Simulation summary

According to HSE06 on r2SCAN geometries, an O atom (bonded to 1 In, 1 Ga and 2 Zn; 2.68 Å from the defect) at interstitial H (charge -1; as H on metal; nearest metals Zn at 1.7 Å, In at 1.8 Å, Ga at 2.9 Å, Zn at 3.0 Å and In at 3.2 Å) in InGaZnO₄ in the amorphous phase (remark: such values missed their lab check; a learned potential made the glass; usually not the lowest form at this charge; includes a lasting rearrangement of the glass) has an electric quadrupole coupling constant C_Q of the O-17 nucleus of 1.59 MHz.
At the r²SCAN level, an O atom (bonded to 2 In, 1 Ga and 1 Zn; 3.55 Å from the defect) at interstitial H (charge -1; as a hydroxyl; nearest metals Zn at 2.3 Å, Zn at 2.5 Å, In at 2.8 Å, In at 2.8 Å and Zn at 2.9 Å) in amorphous In-Ga-Zn-O (In:Ga:Zn = 3:1:2) (remark: such values missed their lab check; a learned potential made the glass; it may ionize in a larger cell; metals trap two of the electrons, and in HSE06 such forms are almost never as stable as charge +1) shows an electric quadrupole coupling constant C_Q of the O-17 nucleus of 2.40 MHz and a η (EFG) of 0.12.